| formula | system | method | remark | Ta 4f7/2 core-level binding energy relative to E$_{F}$ (calibrated against one experimental peak) [eV] | Ta 4f7/2 chemical shift referenced to the substrate's own Ta 4f7/2 line [eV] |
|---|---|---|---|---|---|
| bare (110)-oriented tantalum surface | surface Ta atom (bonded to 10 Ta, and to Cl and Al of the adsorbate; level with the adsorbate-free surface's top heavy atom) beside reacted AlMe2Cl (split into C2H5Al (on Ta), H (on Ta) and Cl (on Ta)), areal coverage of 0.81 per square nanometer | RPBE ΔSCF on r²SCAN+rVV10 geometries | its lab check passed, but had no case like this; other products may be lower | 21.97 | 0.40 |